compound  space group  system  theory  result
L12 TaRh3  Pm-3m  -  sX-LDA  near-Fermi-level density of states (DOS, window half-width ≈ 0.2 eV) 0.372 states/eV per atom; avg. Fermi velocity v_F 7.466 10⁵ m/s
zirconium germanide Zr3Ge  Pm-3m  on the lattice of Ti3Ge  r²SCAN  near-Fermi-level density of states (DOS, window half-width ≈ 0.2 eV) 0.895 states/eV per atom; avg. Fermi velocity v_F 4.650 10⁵ m/s; direction-averaged ω_p 6.265 eV; ⟨ρλ⟩ (orientational average) 6.597 10⁻¹⁶ Ω m²
barium tin zinc antimonide BaSnZnSb2  Cmc21  at 1 GPa  AM05  near-Fermi-level density of states (DOS, window half-width ≈ 0.2 eV) 0.117 states/eV per atom
AgCu2AsTe4  I-42m  +1.6% biaxial strain in the (001) plane  r²SCAN  near-Fermi-level density of states (DOS, window half-width ≈ 0.2 eV) 0.198 states/eV per atom; E(ε) − E(0) 2.305 meV atom⁻¹; ⟨σ_∥⟩ (tension positive) 0.840 GPa
TaAu2  I4/mmm  on the lattice of HfAu2  HSE  near-Fermi-level density of states (DOS, window half-width ≈ 0.2 eV) 0.612 states/eV per atom; avg. Fermi velocity v_F 4.456 10⁵ m/s
SrCuGa2Sn intermetallic  Imm2  on the lattice of SrAuGa2Sn  LDA  near-Fermi-level density of states (DOS, window half-width ≈ 0.2 eV) 0.352 states/eV per atom
Ti2InO  P63/mmc  -  GGA-PBEsol  near-Fermi-level density of states (DOS, window half-width ≈ 0.2 eV) 0.778 states/eV per atom; G_VRH 66.98 GPa; Hill-averaged Young's modulus 173.7 GPa; second-order elastic constant C11 207.1 GPa; second-order elastic constant C12 79.67 GPa; second-order elastic constant C13 122.9 GPa
ordered Sn0.5Ge0.5  P-6m2  +1.5% uniaxial strain along [0001], other dimensions held  HISS  near-Fermi-level density of states (DOS, window half-width ≈ 0.2 eV) 0.009 states/eV per atom
YRh2NiB  P4/mmm  -2% uniaxial strain along [100]  r²SCAN  near-Fermi-level density of states (DOS, window half-width ≈ 0.2 eV) 0.066 states/eV per atom; E(ε) − E(0) 5.292 meV atom⁻¹; tension-positive uniaxial stress -6.167 GPa
hafnium vanadium indium carbide HfVInC  P-3m1  on the lattice of TiVInC  r2SCAN+D3(BJ)  near-Fermi-level density of states (DOS, window half-width ≈ 0.2 eV) 0.545 states/eV per atom
TaGeSi  Fdd2  on the lattice of MoGeSi  HSE  near-Fermi-level density of states (DOS, window half-width ≈ 0.2 eV) 0.248 states/eV per atom
zirconium molybdenum selenide ZrMoSe4  C2/m  -  LDA  near-Fermi-level density of states (DOS, window half-width ≈ 0.2 eV) 0.829 states/eV per atom; largest local magnetic moment (spin contribution) 0.000 μB
NbPt2 intermetallic  Immm  +1.6% biaxial strain in the (001) plane, other dimensions held  WC  near-Fermi-level density of states (DOS, window half-width ≈ 0.2 eV) 0.594 states/eV per atom; avg. Fermi velocity v_F 5.786 10⁵ m/s
NiAs-type SnCu  P63/mmc  -2.4% biaxial strain in the (10-10) plane  LDA  near-Fermi-level density of states (DOS, window half-width ≈ 0.2 eV) 0.324 states/eV per atom; avg. Fermi velocity v_F 11.63 10⁵ m/s
V3Mo2  R-3m  -2.25% uniaxial strain along [0001]  LDA  near-Fermi-level density of states (DOS, window half-width ≈ 0.2 eV) 0.855 states/eV per atom; E(ε) − E(0) 2.907 meV atom⁻¹; tension-positive uniaxial stress -2.567 GPa
strontium zinc silicide SrZnSi  P63/mmc  -  GGA-PBEsol  near-Fermi-level density of states (DOS, window half-width ≈ 0.2 eV) 0.246 states/eV per atom; direction-averaged ω_p 2.152 eV; intraband plasma frequency ω_p (E ∥ ab) 2.503 eV; intraband plasma frequency ω_p (E ∥ c) 1.165 eV; ⟨ρλ⟩ (orientational average) 50.03 10⁻¹⁶ Ω m²; basal-plane resistivity scaling figure of merit (ρ_0λ) 38.91 10⁻¹⁶ Ω m²
Sn2Ge3C  P3m1  -1.2% biaxial strain in the (10-10) plane  MS0  near-Fermi-level density of states (DOS, window half-width ≈ 0.2 eV) 0.089 states/eV per atom
scandium sulfide Sc2S  P4/nmm  -0.75% biaxial strain in the (100) plane  WC  near-Fermi-level density of states (DOS, window half-width ≈ 0.2 eV) 0.794 states/eV per atom
cobalt tin germanide Co2Sn2Ge  P-3m1  -  HSE  near-Fermi-level density of states (DOS, window half-width ≈ 0.2 eV) 0.337 states/eV per atom; second-order elastic constant C11 146.5 GPa; second-order elastic constant C12 168.2 GPa; second-order elastic constant C13 113.6 GPa; second-order elastic constant C33 150.9 GPa; second-order elastic constant C44 49.59 GPa
AlB2-type NbB2  P6/mmm  +1.6% biaxial strain in the (10-10) plane, other dimensions held  HSE  near-Fermi-level density of states (DOS, window half-width ≈ 0.2 eV) 0.295 states/eV per atom; avg. Fermi velocity v_F 9.566 10⁵ m/s; E(ε) − E(0) 10.56 meV atom⁻¹; ⟨σ_∥⟩ (tension positive) 11.24 GPa
Nb2N  R-3m  -  HSE  near-Fermi-level density of states (DOS, window half-width ≈ 0.2 eV) 0.471 states/eV per atom; avg. Fermi velocity v_F 5.586 10⁵ m/s
ordered SnS1.5Te0.5  Pm  -  optB88-vdW  near-Fermi-level density of states (DOS, window half-width ≈ 0.2 eV) 0.160 states/eV per atom
L12 Ir3Nb  -  +3% uniaxial strain along [111], other dimensions held  HSE  near-Fermi-level density of states (DOS, window half-width ≈ 0.2 eV) 0.247 states/eV per atom; avg. Fermi velocity v_F 7.952 10⁵ m/s; E(ε) − E(0) 27.93 meV atom⁻¹; tension-positive uniaxial stress 19.58 GPa
B4AlSb3As2  Imm2  -  TASK  near-Fermi-level density of states (DOS, window half-width ≈ 0.2 eV) 0.052 states/eV per atom